{"compound": "amorphous HfO2 with 6.7 OH per nm²", "system": "inhibitor layer of butylsilane (bound by SiH3(nBu) + H* → SiC4H11* + H2), 1.19 nm² cell", "method": "rev-vdW-DF2//r²SCAN+rVV10", "remark": "r2SCAN+rVV10 missed its lab check on layers' densities and losses; one patch of a glass that a learned potential made; this layer may not form", "saturation packing density, limited by available sites or by a loss of over 0.6 eV in energy gain relative to the first molecule [molecules per nm²]": 4.2}